First-principles data

[r2SCAN molecular dynamics] Cl:Si0.5Ge0.5(100)-2×1 with one terminal Cl on each of the two atoms of every dimer, one impact of a neutral 50 eV Ar atom, polar angle 0°, aim 0.1 Å from highest Si, trajectory clearing Cl at 1.9 Å above the top by 0.64 Å and Si at the top by 0.10 Å, T_slab = 0 K (remark: the slab is thin for this impact; one trajectory, not a mean): final kinetic energy Ek of the atoms left behind after a 614 fs simulation = 7.96 eV, change in potential energy ΔU at the end of the trajectory, t = 614 fs = 18.07 eV, total energy absorbed by the damping that represents the bulk at the final time of 614 fs = 22.67 eV
[r2SCAN molecular dynamics] H-saturated Si(111) (one H per top Si) after 5.2 nm⁻² of exchange, F replacing H, one impact of a neutral 50 eV Ar atom, polar angle 0°, aim 0.1 Å from highest Si, trajectory clearing H at 1.5 Å above the top by 0.10 Å and Si at the top by 0.10 Å, T_slab = 0 K (remark: one trajectory, not a mean): final kinetic energy Ek of the atoms left behind after a 406 fs simulation = 2.04 eV, change in potential energy ΔU at the end of the trajectory, t = 406 fs = 13.32 eV, total energy absorbed by the damping that represents the bulk at the final time of 406 fs = 20.27 eV
[r2SCAN molecular dynamics] pristine Mo(110), one impact of a neutral 25 eV Kr atom, normal incidence, impact parameter 0.87 Å to a topmost Mo and 0.84 Å to a second Mo 2.1 Å below the top, T = 0 K (remark: one trajectory, not a mean): final kinetic energy Ek of the atoms left behind after a 393 fs simulation = 4.80 eV, change in potential energy ΔU at the end of the trajectory, t = 393 fs = 6.53 eV, total energy absorbed by the damping that represents the bulk at the final time of 393 fs = 10.72 eV